DFT results

formula & symmetry & method & result \\
\hline
C$_{14}$H$_{15}$BrClN$_{3}$O$_{3}$ & P$\bar{1}$, triclinic & r²SCAN+rVV10 & first-neighbor distance r(H–O) 1.04 angstrom; first-neighbor distance r(C–H) 1.08 angstrom; first-neighbor distance r(C–O) 1.22 angstrom; first-neighbor distance r(C–N) 1.31 angstrom; NN C–C separation 1.35 angstrom; first-neighbor distance r(C–Cl) 1.72 angstrom \\
Sr$_{3}$Ag$_{3}$Sn & C2/m, monoclinic & r²SCAN & NN Ag–Ag separation 2.76 angstrom; first-neighbor distance r(Ag–Sn) 2.76 angstrom; first-neighbor distance r(Sr–Ag) 3.36 angstrom \\
SrLa$_{4}$Sb$_{5}$ & Immm, orthorhombic & r²SCAN+rVV10 & first-neighbor distance r(La–Sb) 3.21 angstrom; first-neighbor distance r(Sr–Sb) 3.28 angstrom \\
Ca$_{2}$Pd$_{3}$PtSb$_{4}$ & P$\bar{4}$m2, tetragonal & r²SCAN & first-neighbor distance r(Pd–Sb) 2.58 angstrom; first-neighbor distance r(Pt–Sb) 2.68 angstrom; first-neighbor distance r(Ca–Pd) 3.40 angstrom \\
Cr$_{2}$GeVS$_{6}$ & R3, rhombohedral & r²SCAN & first-neighbor distance r(Cr–S) 2.39 angstrom; first-neighbor distance r(Ge–S) 2.40 angstrom; first-neighbor distance r(V–S) 2.44 angstrom \\
YZnAl4 & Cmcm & r²SCAN & first-neighbor distance r(Zn–Al) 2.52 angstrom; NN Al–Al separation 2.60 angstrom; first-neighbor distance r(Y–Al) 3.01 angstrom \\
Hf$_{4}$Zn$_{2}$In$_{5}$ & P2/m, monoclinic & r²SCAN & NN Zn–Zn separation 2.57 angstrom; first-neighbor distance r(Zn–In) 2.81 angstrom; first-neighbor distance r(Hf–Zn) 2.84 angstrom; NN In–In separation 2.95 angstrom \\
CsLaHgI$_{6}$ & C2, monoclinic & r²SCAN+rVV10 & first-neighbor distance r(Hg–I) 2.74 angstrom; first-neighbor distance r(La–I) 3.08 angstrom; first-neighbor distance r(Cs–I) 3.80 angstrom \\
FeNi & I4$_{1}$/amd, tetragonal & r²SCAN & first-neighbor distance r(Fe–Ni) 2.48 angstrom \\
AgCrO$_{2}$F$_{2}$ & P2$_{1}$/m, monoclinic & r²SCAN+U & first-neighbor distance r(Cr–O) 1.60 angstrom; first-neighbor distance r(Cr–F) 1.89 angstrom; first-neighbor distance r(Ag–O) 2.11 angstrom \\
(NH$_{4}$)$_{2}$NaVF$_{6}$ & C2/m, monoclinic & r²SCAN+U & first-neighbor distance r(N–H) 1.02 angstrom; first-neighbor distance r(H–F) 1.71 angstrom; first-neighbor distance r(V–F) 1.93 angstrom; first-neighbor distance r(Na–F) 2.25 angstrom \\
HfZn16 & Cmcm & r²SCAN & NN Zn–Zn separation 2.48 angstrom; first-neighbor distance r(Hf–Zn) 2.79 angstrom \\
C$_{16}$H$_{18}$ClNO & P$\bar{1}$, triclinic & r²SCAN+rVV10 & first-neighbor distance r(C–H) 1.08 angstrom; first-neighbor distance r(C–O) 1.21 angstrom; NN C–C separation 1.37 angstrom; first-neighbor distance r(C–N) 1.38 angstrom; first-neighbor distance r(C–Cl) 1.75 angstrom \\
K$_{2}$CaThSe$_{4}$ & P2/m, monoclinic & r²SCAN+rVV10 & first-neighbor distance r(Th–Se) 2.88 angstrom; first-neighbor distance r(Ca–Se) 2.98 angstrom; first-neighbor distance r(K–Se) 3.25 angstrom \\
ScHfCu$_{2}$Al$_{4}$ & Amm2, orthorhombic & r²SCAN & first-neighbor distance r(Cu–Al) 2.47 angstrom; first-neighbor distance r(Sc–Cu) 2.75 angstrom; first-neighbor distance r(Hf–Cu) 2.76 angstrom \\
Na$_{2}$NpO$_{2}$Br$_{4}$ & C2/m, monoclinic & r²SCAN+rVV10 & first-neighbor distance r(Np–O) 1.74 angstrom; first-neighbor distance r(Np–Br) 2.82 angstrom; first-neighbor distance r(Na–Br) 3.08 angstrom \\
MgInNpCl$_{6}$ & P$\bar{3}$1c, trigonal & r²SCAN+rVV10 & first-neighbor distance r(Mg–Cl) 2.51 angstrom; first-neighbor distance r(Np–Cl) 2.75 angstrom; first-neighbor distance r(In–Cl) 3.13 angstrom \\
Ga$_{2}$Al$_{5}$ & C2/c, monoclinic & r²SCAN & NN Al–Al separation 2.77 angstrom; first-neighbor distance r(Ga–Al) 2.77 angstrom \\
Rb2K2F5 & Cmce & r²SCAN & first-neighbor distance r(K–F) 2.64 angstrom; NN F–F separation 2.69 angstrom; first-neighbor distance r(Rb–F) 2.70 angstrom \\
Pd$_{3}$PtGa$_{4}$ & R3, rhombohedral & r²SCAN & first-neighbor distance r(Pt–Ga) 2.54 angstrom; first-neighbor distance r(Pd–Ga) 2.55 angstrom \\
Zr$_{5}$FeBi$_{2}$ & Pbam, orthorhombic & r²SCAN & first-neighbor distance r(Zr–Fe) 2.39 angstrom; first-neighbor distance r(Zr–Bi) 3.00 angstrom \\
ferroelectric KDP (KDP) & - & r²SCAN & first-neighbor distance r(H–O) 1.03 angstrom; first-neighbor distance r(P–O) 1.51 angstrom; first-neighbor distance r(K–O) 2.79 angstrom \\
Y3Se & P-6m2 & r²SCAN+rVV10 & first-neighbor distance r(Y–Se) 2.91 angstrom; NN Y–Y separation 3.59 angstrom \\
BaDyCo$_{4}$O$_{7}$ & Cmc2$_{1}$, orthorhombic & r²SCAN+U & first-neighbor distance r(Co–O) 1.85 angstrom; first-neighbor distance r(Dy–O) 2.22 angstrom; first-neighbor distance r(Ba–O) 2.79 angstrom \\
LaAu2Al2 & P4/nmm & r²SCAN & first-neighbor distance r(Au–Al) 2.54 angstrom; first-neighbor distance r(La–Al) 3.40 angstrom \\
MgRuPt6 & C2/m & r²SCAN & NN Pt–Pt separation 2.76 angstrom; first-neighbor distance r(Ru–Pt) 2.76 angstrom; first-neighbor distance r(Mg–Pt) 2.78 angstrom \\
RaPbBr$_{4}$ & P4/mmm, tetragonal & r²SCAN+rVV10 & first-neighbor distance r(Pb–Br) 3.21 angstrom; first-neighbor distance r(Ra–Br) 3.36 angstrom \\
AuRh$_{2}$Se$_{4}$ & Fd$\bar{3}$m, cubic & r²SCAN & first-neighbor distance r(Rh–Se) 2.49 angstrom; first-neighbor distance r(Au–Se) 2.54 angstrom \\
La4Bi3Te & I4/mmm & r²SCAN+rVV10 & first-neighbor distance r(La–Bi) 3.27 angstrom; first-neighbor distance r(La–Te) 3.29 angstrom \\
Zr$_{8}$C$_{3}$P$_{2}$N$_{3}$ & P$\bar{3}$m1, trigonal & r²SCAN & first-neighbor distance r(Zr–C) 2.29 angstrom; first-neighbor distance r(Zr–N) 2.30 angstrom; first-neighbor distance r(Zr–P) 2.63 angstrom \\
Dy-Ni-Al compound DyNi3Al9 & R32 & r²SCAN & first-neighbor distance r(Ni–Al) 2.31 angstrom; first-neighbor distance r(Dy–Al) 2.97 angstrom \\
Hg$_{3}$(PO$_{4}$)Cl & P2$_{1}$3, cubic & r²SCAN & first-neighbor distance r(P–O) 1.52 angstrom; first-neighbor distance r(Hg–O) 2.24 angstrom; first-neighbor distance r(Hg–Cl) 2.79 angstrom \\